| Formula | Symmetry | Case | Functional | Largest Ge–ligand distance in the first coordination shell [angstrom] | out-of-plane strain ε_⊥ for the (100) orientation [%] |
|---|---|---|---|---|---|
| orthorhombic GeS | Pnma | +1% biaxial strain in the (100) plane | rev-vdW-DF2 | 2.477 | -0.406 |